First-principles data

[PW91] ordered In0.75Ga0.25As (space group Amm2), neutral vacancy on the As sublattice (VAs) (next to 2 Ga and 2 In), 32-atom host supercell (remark: doubtful): net spin magnetic moment per cell = 0.421 Bohr magnetons, largest on-site spin moment = 0.102 Bohr magnetons
[DFT-LDA] PbGeO4 (space group Pmn21), neutral vacancy on the Pb sublattice (VPb), 24-atom host supercell: net spin magnetic moment per cell = 4.003 Bohr magnetons, largest on-site spin moment = 0.617 Bohr magnetons
[DFT (PBE)] ordered Ti0.5Hf0.5O2 (space group F-43m), Ag on the Hf site (AgHf), on 1 of 4 sublattice sites: net spin magnetic moment per cell = 3 Bohr magnetons, largest on-site spin moment = 0.879 Bohr magnetons
[r2SCAN meta-GGA] chromium diselenide (CrSe2) (space group P63/mmc), neutral vacancy on the Cr sublattice (VCr), (0001)-oriented, in-plane biaxial strain of +1%, supercell size 24 atoms (remark: doubtful: the moment doesn't fit the electron count, so bands are partly filled on this k-mesh): net spin magnetic moment per cell = 7.787 Bohr magnetons, largest on-site spin moment = 2.224 Bohr magnetons
[r2SCAN+rVV10] rhombohedral bismuth ferrite, La on the Fe site (LaFe), on 1 of 6 sublattice sites: net spin magnetic moment per cell = 5 Bohr magnetons, largest on-site spin moment = 4.034 Bohr magnetons
[SCAN] zirconia (ZrO2) (space group P42/nmc), P on the O site (PO), on 1 of 16 sublattice sites: net spin magnetic moment per cell = 1 Bohr magnetons, largest on-site spin moment = 0.288 Bohr magnetons
[DFT (PBEsol)] ordered Mo0.5W0.5O3 (space group P4mm), P on the O site (PO) (next to 1 W), doped with 4.17% phosphorus and biaxially strained by +1.5% in the (001) plane (remark: doubtful: the moment doesn't fit the electron count, so bands are partly filled on this k-mesh): net spin magnetic moment per cell = 2.097 Bohr magnetons, largest on-site spin moment = 0.750 Bohr magnetons
[DFT (PBEsol)] lonsdaleite (carbon), neutral C vacancy (VC), 72-atom host supercell (remark: doubtful: the moment doesn't fit the electron count, so bands are partly filled on this k-mesh): net spin magnetic moment per cell = 1.556 Bohr magnetons, largest on-site spin moment = 0.283 Bohr magnetons
[PBEsol+D3] SnSi2O6 (space group C2/c), neutral vacancy on the Si sublattice (VSi), 36-atom host supercell: net spin magnetic moment per cell = 4 Bohr magnetons, largest on-site spin moment = 1.210 Bohr magnetons
[DFT (PBE)] CsKPdBr4 (space group Pmmm), neutral vacancy on the Pd sublattice (VPd), 28-atom host supercell: net spin magnetic moment per cell = 2 Bohr magnetons, largest on-site spin moment = 0.391 Bohr magnetons
[DFT (PBEsol)] 4H-zinc sulfide, neutral vacancy on the Zn sublattice (VZn) (site 2 of 2), 32-atom host supercell (remark: doubtful: the moment doesn't fit the electron count, so bands are partly filled on this k-mesh): net spin magnetic moment per cell = 0.651 Bohr magnetons, largest on-site spin moment = 0.071 Bohr magnetons
[PBEsol+U] SnGe3Si2N8 (space group Pm), Bi on the Ge site (BiGe) (site 1 of 3), on 1 of 6 sublattice sites (remark: doubtful): net spin magnetic moment per cell = 0.333 Bohr magnetons, largest on-site spin moment = 0.061 Bohr magnetons
[PBEsol+D3(BJ)] ordered CsCl0.5Br0.5 (space group R-3m), Se on the Br site (SeBr), on 1 of 7 sublattice sites: net spin magnetic moment per cell = 1 Bohr magnetons, largest on-site spin moment = 0.849 Bohr magnetons
[PBE+D3(BJ)] β-silicon nitride (space group P63/m), neutral vacancy on the N sublattice (VN) (site 1 of 2), 28-atom host supercell: net spin magnetic moment per cell = 0.999 Bohr magnetons, largest on-site spin moment = 0.103 Bohr magnetons
[DFT (PBEsol)] copper chromium disulfide (CuCrS2) (space group R3m), neutral vacancy on the S sublattice (VS) (4-fold site), 28-atom host supercell: net spin magnetic moment per cell = 21 Bohr magnetons, largest on-site spin moment = 2.890 Bohr magnetons
[r2SCAN meta-GGA] LaYO3 (space group P3m1), neutral Y vacancy, 30-atom cell: net spin magnetic moment per cell = 3.001 Bohr magnetons, largest on-site spin moment = 0.586 Bohr magnetons
[DFT (PBE)] titanium orthosilicate (TiSiO4) (space group Pmn21), As on the O site (AsO) (next to 1 Si and 2 Ti), 6.25% As substitution (remark: doubtful: the moment doesn't fit the electron count, so bands are partly filled on this k-mesh): net spin magnetic moment per cell = 0.599 Bohr magnetons, largest on-site spin moment = 0.208 Bohr magnetons
[PW91] CsHgSb (space group P63/mmc), Te on the Sb site (TeSb), on 1 of 8 sublattice sites (remark: doubtful: the moment doesn't fit the electron count, so bands are partly filled on this k-mesh): net spin magnetic moment per cell = 0.555 Bohr magnetons, largest on-site spin moment = 0.067 Bohr magnetons
[PBEsol+D3(BJ)] L-antimony(III) oxyfluoride, neutral vacancy on the F sublattice (VF), 24-atom host supercell: net spin magnetic moment per cell = 0.999 Bohr magnetons, largest on-site spin moment = 0.288 Bohr magnetons
[rev-vdW-DF2] WMoSTe3 (space group P3m1), vanadium on the Mo site, on 1 of 4 sublattice sites (remark: doubtful: the moment doesn't fit the electron count, so bands are partly filled on this k-mesh): net spin magnetic moment per cell = 0.655 Bohr magnetons, largest on-site spin moment = 0.148 Bohr magnetons
[AM05] Ca3PbF8 (space group P4/mmm), neutral F interstitial (F_i), 24-atom host supercell (remark: doubtful): net spin magnetic moment per cell = 0.000 Bohr magnetons, largest on-site spin moment = 0.000 Bohr magnetons
[DFT-LDA] GeSi2N4 (space group P21/m), Se on the N site (SeN) (site 3 of 4), on 1 of 16 sublattice sites (remark: doubtful: the moment doesn't fit the electron count, so bands are partly filled on this k-mesh): net spin magnetic moment per cell = 0.829 Bohr magnetons, largest on-site spin moment = 0.210 Bohr magnetons
[PBE+D4] ordered In0.125Ga0.875Se (space group P1), neutral vacancy on the Ga sublattice (VGa) (site 2 of 7), 32-atom host supercell (remark: doubtful): net spin magnetic moment per cell = 0.186 Bohr magnetons, largest on-site spin moment = 0.029 Bohr magnetons
[DFT (PBE)] InAl2BP4 (space group P3m1), neutral Al vacancy (site 2 of 2), 32-atom cell (remark: doubtful): net spin magnetic moment per cell = 0.469 Bohr magnetons, largest on-site spin moment = 0.042 Bohr magnetons
[PBE+D3(BJ)] 2H ε-gallium selenide, Zn on the Ga site (ZnGa) (site 2 of 2), +1% biaxial strain in the (0001) plane, 1/16 doping (remark: doubtful): net spin magnetic moment per cell = 0.083 Bohr magnetons, largest on-site spin moment = 0.005 Bohr magnetons
[DFT (PBE)] Cs2RbF3 (space group Fmmm), Se on the F site (SeF) (next to 2 Cs and 4 Rb), biaxial ε_∥ = -1.2% in (110) ({100} in cubic indices), 1/15 substitution: net spin magnetic moment per cell = 1 Bohr magnetons, largest on-site spin moment = 0.697 Bohr magnetons
[HSEsol] HfZrVN3 (space group P3m1), F on the N site (F_N) (next to 3 V and 3 Zr), 16.7% F substitution: net spin magnetic moment per cell = 5.782 Bohr magnetons, largest on-site spin moment = 2.020 Bohr magnetons
[r2SCAN meta-GGA] Cd2SSe (space group P3m1), Sb substituting for Se (site 1 of 3), 1 in 9 (remark: doubtful: the moment doesn't fit the electron count, so bands are partly filled on this k-mesh): net spin magnetic moment per cell = 0.556 Bohr magnetons, largest on-site spin moment = 0.136 Bohr magnetons
[DFT (PBEsol)] ordered Mg0.25Zn0.75O (space group P3m1), neutral vacancy on the Zn sublattice (VZn) (site 2 of 3), 32-atom host supercell (remark: doubtful: the moment doesn't fit the electron count, so bands are partly filled on this k-mesh): net spin magnetic moment per cell = 1.751 Bohr magnetons, largest on-site spin moment = 0.306 Bohr magnetons
[DFT-LDA] α-cristobalite silica, Ga on the Si site (GaSi), on 1 of 8 sublattice sites: net spin magnetic moment per cell = 0.983 Bohr magnetons, largest on-site spin moment = 0.114 Bohr magnetons
[DFT-LDA] Rb3Cr2Cl9 (space group P63/mmc), Se on the Cl site (SeCl) (4-fold site), on 1 of 18 sublattice sites (remark: doubtful): net spin magnetic moment per cell = 11 Bohr magnetons, largest on-site spin moment = 3.005 Bohr magnetons
[DFT (PBE)] rhombohedral barium titanate (space group R3m), N on the O site (NO), 16.7% N substitution: net spin magnetic moment per cell = 1 Bohr magnetons, largest on-site spin moment = 0.282 Bohr magnetons